According to GGA-PBE, ordered Na<sub>0.8</sub>Li<sub>0.2</sub>F [I4/mmm] ((001) in-plane biaxial strain of +2%) has a strain normal to the (001) plane of -1.002 %.